Simulation summary

Task: estimate the PBEsol result for Sc3Al2InN6 (Cm).
Answer: average distance between In and its 6 nearest neighbours 2.290 Å and average distance between Al and its 6 nearest neighbours 2.112 Å